{"formula": "NbV3Mo2Si4", "sg": "Amm2", "xc": "vdW-DF", "remark": "doubtful: it includes the strain energy of another functional's geometry", "energy of mixing from Nb2MoSi2 and V2MoSi2 in the P4/mbm structure [meV/atom]": 12.70}
{"formula": "NbVMoSi2", "sg": "Cmmm", "xc": "LAK", "remark": "doubtful: it includes the strain energy of another functional's geometry", "energy of mixing from Nb2MoSi2 and V2MoSi2 in the P4/mbm structure [meV/atom]": 22.22}
{"formula": "Nb3VMo2Si4", "sg": "Amm2", "xc": "vdW-DF", "remark": "doubtful: it includes the strain energy of another functional's geometry", "energy of mixing from Nb2MoSi2 and V2MoSi2 in the P4/mbm structure [meV/atom]": 9.509}